Simulation summary

Compound & Space group & Method & Result \\
\hline
Y2GeS & I41/amd & a learned potential, quasi-harmonic to first order, on a structure that the potential relaxed and DFT didn't & mean linear thermal expansion at 300 K by a learned potential 10.3 10⁻⁶/K; mean linear thermal expansion from 300 to 1000 K by a learned potential 10.8 10⁻⁶/K; mean Grüneisen parameter at 300 K by a learned potential 1.48; thermal pressure coefficient at 300 K by a learned potential 2.49 MPa/K; thermal expansion along a at 300 K by a learned potential 10.3 10⁻⁶/K; thermal expansion along b at 300 K by a learned potential 10.3 10⁻⁶/K \\
Th3P4-type Nd$_{3}$Te$_{4}$ & - & a learned potential, quasi-harmonic to first order, on a structure that the potential relaxed and DFT didn't & mean linear thermal expansion at 300 K by a learned potential 14.6 10⁻⁶/K; mean linear thermal expansion from 300 to 1000 K by a learned potential 14.8 10⁻⁶/K; mean Grüneisen parameter at 300 K by a learned potential 1.89; thermal pressure coefficient at 300 K by a learned potential 2.58 MPa/K; thermal expansion along a at 300 K by a learned potential 14.6 10⁻⁶/K; thermal expansion along b at 300 K by a learned potential 14.6 10⁻⁶/K \\
LaMg$_{3}$Ga$_{2}$ & C2/m & a learned potential, quasi-harmonic to first order, on a structure that the potential relaxed and DFT didn't & mean linear thermal expansion at 300 K by a learned potential 15.1 10⁻⁶/K; mean linear thermal expansion from 300 to 1000 K by a learned potential 15.7 10⁻⁶/K; mean Grüneisen parameter at 300 K by a learned potential 1.41; thermal pressure coefficient at 300 K by a learned potential 2.41 MPa/K \\
Na$_{4}$NiO$_{4}$ & P$\bar{1}$ & a learned potential, quasi-harmonic to first order, on a structure that the potential relaxed and DFT didn't & mean linear thermal expansion at 300 K by a learned potential 20.7 10⁻⁶/K; mean Grüneisen parameter at 300 K by a learned potential 1.26; thermal pressure coefficient at 300 K by a learned potential 3.35 MPa/K \\